DFT results

* CuScCl4 [I-4, No. 82]: DFT-LDA formation energy -1.65 eV/atom
* H2Hg2O3 [P-3m1, No. 164]: BEEF-vdW formation energy -0.43 eV/atom
* VTi2SiC4 [P3m1, No. 156]: PET-OMat-S (machine-learned potential) formation energy -0.08 eV/atom
* CaPtIn2 [Cmcm, No. 63]: optB88-vdW (remark: doubtful: it includes the strain energy of another functional's geometry) formation energy -0.70 eV/atom
* Ba2SrP2O6 [C2/m, No. 12]: GGA-PBEsol formation energy -2.39 eV/atom
* YZrZn6 [P-6m2, No. 187]: r²SCAN formation energy -0.32 eV/atom
* In2GeTe [I-42d, No. 122]: BLYP (remark: doubtful: it includes the strain energy of another functional's geometry) formation energy -0.20 eV/atom
* ordered Mg0.4Zn0.6S0.8Te0.2 [R3m, No. 160]: AM05 (remark: doubtful: it includes the strain energy of another functional's geometry) formation energy -0.80 eV/atom
* thallium bismuth diselenide [R3m, No. 160]: r²SCAN formation energy -0.49 eV/atom
* ordered In0.625Al0.375As [Cm, No. 8]: HSE formation energy -0.45 eV/atom
* Au4SnPbSb4 [C2/m, No. 12]: PET-OMAD-S (machine-learned potential) formation energy -0.03 eV/atom
* MgScPt [Cmcm, No. 63]: GGA-PBEsol formation energy -0.86 eV/atom
* ScAl2N3 [Imm2, No. 44]: RPA@r²SCAN formation energy -1.55 eV/atom
* RuRhZnSn [F-43m]: MACE-MPA-0 (machine-learned potential) formation energy -0.31 eV/atom
* CaMg2Pt2 [I4/mmm, No. 139]: GGA-PBEsol formation energy -0.72 eV/atom
* Cd5HgS4Te2 [P3m1, No. 156]: r²SCAN formation energy -0.60 eV/atom
* InGa3P2Bi2 [Amm2]: SevenNet-0 (machine-learned potential) (remark: doubtful: it relaxed to a cell whose proportions differ from the given one's by over 8%) formation energy -0.09 eV/atom
* ordered PbZnS1.5Te0.5 [Pm, No. 6]: SCAN+rVV10 formation energy -0.60 eV/atom
* H2Sb2ZrO6 [P-3m1, No. 164]: DFT-LDA (remark: doubtful: it relaxed to a cell whose proportions differ from the given one's by over 8%) formation energy -1.46 eV/atom
* CdLa2SiO6 [R-3, No. 148]: MACE-MPA-0 (machine-learned potential) formation energy -2.89 eV/atom
* Pb2HgSn3Se6 [C2/m, No. 12]: GGA-PBEsol formation energy -0.41 eV/atom
* Hf2Mo2C3 [I4/mmm, No. 139]: SevenNet-0 (machine-learned potential) formation energy -0.52 eV/atom
* Sn2NbTe6 [C2/m, No. 12]: rev-vdW-DF2 formation energy -0.24 eV/atom
* Ba2CaAl [P4mm, No. 99]: MACE-MPA-0 (machine-learned potential) formation energy -0.04 eV/atom
* Cu2Au [Cmcm]: vdW-DF3-opt1 (remark: doubtful: it includes the strain energy of another functional's geometry) formation energy -0.02 eV/atom
* GaAl2As3 [C2221, No. 20]: GGA-PBEsol formation energy -0.39 eV/atom
* MgSO4 [I-4]: RPA@r²SCAN formation energy -2.07 eV/atom; vs measured: MgSO4 (phase not stated): formation enthalpy = -1278 kJ/mol (298 K)
* SrMgIn2 [Fm-3m, No. 225]: optPBE-vdW formation energy -0.31 eV/atom
* LaHfNi [P4/nmm, No. 129]: HSE formation energy -0.30 eV/atom
* Y4AsP2Se [P2/m, No. 10]: r²SCAN+SOC formation energy -1.99 eV/atom
* ordered Sn0.25Ge0.75 [P-4m2, No. 115]: PET-OMat-S (machine-learned potential) formation energy 0.04 eV/atom
* BeHg2TeSe2 [Cmc21, No. 36]: MACE-MPA-0+D3(BJ) (machine-learned potential) formation energy -0.29 eV/atom